RPBE//rev-vdW-DF2 gives the reaction SiH3CH3* → SiH2CH3* + H* on Ni/Si-terminated NiSi(111) precovered with 5.2 CH3 per nm² (1.16 nm² cell) (remark: DFT didn't follow the whole path) a reverse activation energy relative to the separately adsorbed products of 0.52 eV and a transition-state energy relative to that on the clean surface, both referenced to the gas phase of 0.78 eV.